r2SCAN+rVV10 predicts that a Zr atom (in C9H17N2O3Zr; bonded to 2 N and 5 C, and to 2 O of the surface) of the adsorbed product of the step O-Zr(C5H5)(NMe2)2* + O3 → O-Zr(C5H5)(NMe2)(NMeCH2-OOOH)* (earlier: ZrCp(NMe2)3 binds at O-H and loses NMe2 as HNMe2) on hydroxylated (-111) face of monoclinic-phase ZrO₂ bearing 4.5 bridging OH groups per square nanometer (θ = 0.75 nm⁻²) (remark: the product may have lower forms) has a height above the topmost non-hydrogen atom of the adsorbate-free surface of 1.2 Å.